Calculated properties

r²SCAN gives tetragonal DyGdO8V2 in I-4m2 (remark: doubtful) a mixing energy relative to GdVO4 and DyVO4 in the I41/amd structure of 1.455 meV/atom.